| Formula | Symmetry | Theory | Result |
|---|---|---|---|
| ZrSiTe4 | Cmc2_1 | r²SCAN+rVV10 | electron occupation of the 4d subshell per zirconium atom 3.0; VBM-referenced center of mass of the occupied Zr 4d partial DOS -2.46 eV; electron occupation of the 3p subshell per silicon atom 2.5; electron occupation of the 5s subshell per tellurium atom 1.8; VBM-referenced center of mass of the occupied Te 5s partial DOS -11.28 eV; electron occupation of the 5p subshell per tellurium atom 4.2 |
| TaNbFe2B2 | Amm2 | DFT (r2SCAN) | spontaneous magnetization 0.73 T; DOS spin polarization at EF -16 % |